Computed values

compound, system, theory, remark, result
reaction Mo(CH2CHCH2)Cp(CO)2* → Mo(CH2CHCH)Cp(CO)2* + H* on Mo(110) precovered with 4.6 H per nm², 1.75 nm² cell, rev-vdW-DF2, this method missed its lab check on clean surfaces' barriers; a bond is so stretched that an adsorbate may be little more than its pieces; an adsorbed state may be short-lived, activation energy from the adsorbed reactant 0.55 eV
"N atom transfer from adsorbed CCN to the Si-terminated Mo3Si(110) surface, leaving C2*", -, r²SCAN+rVV10//rev-vdW-DF2, the same calculation in rev-vdW-DF2 missed its lab check, activation energy from the adsorbed reactant 1.11 eV
"HCHO* -> HCO* + H* on δ-Ni2Si(100) with Ni termination, in the b < a < c setting", -, rev-vdW-DF2, this method missed its lab check, activation energy from the adsorbed reactant 0.28 eV; transition-state energy referenced to the vapour-phase reactant -0.80 eV
reaction AlCpI* → AlI* + (Cp)* on Al/Rh-terminated RhAl(110), -, r²SCAN+rVV10//rev-vdW-DF2, the same calculation in rev-vdW-DF2 missed its lab check, activation energy from the adsorbed reactant 0.37 eV
"CH3NHC(ads) → CH3NC(ads) + H(ads) on Si-terminated RhSi(011) (MnP type, axes b < a < c)", -, rev-vdW-DF2, this method missed its lab check, activation energy from the adsorbed reactant 1.02 eV
elementary step Ru(cyclo[CCHCHCHCHCH])(ads) → Ru(ads) + cyclo[CCHCHCHCHCH](ads) on the Ru(0001) surface, -, optB88-vdW//rev-vdW-DF2, the same calculation in rev-vdW-DF2 missed its lab check, activation energy from the adsorbed reactant 0.36 eV
the reaction CHCHCHCHCHO* → CHCHCHCHCO* + H* on Rh(111), -, optB88-vdW//rev-vdW-DF2, the same calculation in rev-vdW-DF2 missed its lab check, activation energy from the adsorbed reactant 0.44 eV
decomposition of the HI adsorbate to H and I adatoms on tungsten (110), -, RPBE//rev-vdW-DF2, the saddle is mainly another motion than the bond's breaking, activation energy from the adsorbed reactant 0.05 eV; transition-state energy referenced to the vapour-phase reactant -0.21 eV
the reaction CH2C(O)CHNC* → CH2C(CH)O* + CN* on Cu(111), -, r²SCAN+rVV10//rev-vdW-DF2, the same calculation in rev-vdW-DF2 missed its lab check, activation energy from the adsorbed reactant 1.31 eV
the reaction Ta(NH3)Cl2* → Ta(NH3)Cl* + Cl* on N-terminated ε-TaN(10-11), -, RPBE//rev-vdW-DF2, -, activation energy from the adsorbed reactant 0.26 eV
reaction CH2NCH* → CH2N* + CH* on Mo/Si-terminated tetragonal MoSi2(110), -, r²SCAN+rVV10//rev-vdW-DF2, the same calculation in rev-vdW-DF2 missed its lab check, activation energy from the adsorbed reactant 1.00 eV
reaction Co(iPr-amd)* → Co(CH3CH(CH2)NC(CH3)NCH(CH3)CH3)* + H* on Co(0001), "iPr-amd: N,N'-diisopropylacetamidinate", r²SCAN+rVV10//rev-vdW-DF2, the same calculation in rev-vdW-DF2 missed its lab check; its magnetic state may differ from rev-vdW-DF2's, activation energy from the adsorbed reactant 1.03 eV
reaction Sc(Me-amd)(Cp)* → Sc(Me-amd)* + (Cp)* on Al/Sc-terminated Al3Sc(111), "Me-amd: N,N'-dimethylacetamidinate", rev-vdW-DF2, this method missed its lab check; DFT didn't follow the whole path, activation energy from the adsorbed reactant 1.42 eV
"surface dissociation step CH(ad) → C(ad) + H(ad) on CoAl(110), Al/Co termination", -, RPBE//rev-vdW-DF2, -, activation energy from the adsorbed reactant 1.14 eV
SiHCl2(ads) → SiCl2(ads) + H(ads) on the Ir(111) surface, -, RPBE//rev-vdW-DF2, the saddle is mainly another motion than the bond's breaking, activation energy from the adsorbed reactant 0.07 eV
SiF3* ⟶ SiF2* + F* at the Si-terminated (011) facet of PtSi (lattice constants b < a < c), -, rev-vdW-DF2, this method missed its lab check, activation energy from the adsorbed reactant 0.64 eV
reaction Al(N(CH3)2)2(EtCp)* → Al(N(CH3)2)(EtCp)* + N(CH3)2* on Al/Ni-terminated NiAl(110), -, rev-vdW-DF2, this method missed its lab check, activation energy from the adsorbed reactant 0.63 eV; transition-state energy referenced to the vapour-phase reactant -1.94 eV
C2_ads → 2 C_ads on Al3Ti(110) (Al-term.), -, optB88-vdW//rev-vdW-DF2, the same calculation in rev-vdW-DF2 missed its lab check; the saddle has no imaginary mode on a rigid slab, activation energy from the adsorbed reactant 1.25 eV
the reaction CCHCHCO* → CHCHC* + CO* on Ni(111), -, rev-vdW-DF2, this method missed its lab check, activation energy from the adsorbed reactant 0.52 eV
reaction Co(Me-amd)* → Co(CH3NC(CH3)NCH2)* + H* on Co/Si-terminated CoSi(100), "Me-amd: N,N'-dimethylacetamidinate", RPBE//rev-vdW-DF2, "the barrier may be too low, as DFT didn't follow the whole path; the top lies below the separated reactants or products", activation energy from the adsorbed reactant 0.34 eV
CH2N(ads) → HCN(ads) + H(ads) on Al-terminated θ-phase CuAl2(001), -, RPBE//rev-vdW-DF2, the surface itself rearranges, activation energy from the adsorbed reactant 1.33 eV
decomposition of a surface-bound C6 chain to 2 CCC adsorbates on aluminum-terminated Al3Ta(110), chain-C6: a chain of bare carbon atoms, r²SCAN+rVV10//rev-vdW-DF2, the same calculation in rev-vdW-DF2 missed its lab check, activation energy from the adsorbed reactant 1.10 eV
reaction Mo(N(CH3)2)2(NH3)* → Mo(N(CH3)2)2* + NH3* on Mo/N-terminated β-Mo2N(001), -, r²SCAN+rVV10//rev-vdW-DF2, the same calculation in rev-vdW-DF2 missed its lab check, activation energy from the adsorbed reactant 1.34 eV